w-AlN, interstitial Cr (Cr_i) diffusion, path: the lowest for long-range travel within one plane, charge +3 by HSE06 (remark: a rival form or path lies close; not checked against measurements) → pressure derivative of the migration barrier, dE_m/dP 4.0 Å3
CH2CHC on the Si-terminated (021) facet of TiSi2 in the C49 structure (axis convention a < c < b) by rev-vdW-DF2 → shortest C-Si distance (adsorbate C, surface Si) 1.87 Å, shortest C-Ti distance (adsorbate C, surface Ti) 2.20 Å, longest C-C bond length in the adsorbate 1.50 Å, longest C-H bond length in the adsorbate 1.11 Å
cubic InP [No. 216], glide on (111) with slip vector 1/2[1-10], shuffle-set slip by r²SCAN (remark: not checked against measurements) → γus (normal and lateral relaxation) 904 mJ/m², u_max/u_slip on the γ-line, relaxed both normal to the plane and sideways 0.5
α-quartz SiO2(0001) with 9.7 geminal silanols per nm², after replacing 3.5 OH per nm² by F, removal of one surface atom as SiF4(g), 1.44 nm² cell by RPBE//r²SCAN+rVV10 (remark: not checked against measurements; an upper bound) → removal energy at the easiest site found, with any ligands taken from the surface 6.81 eV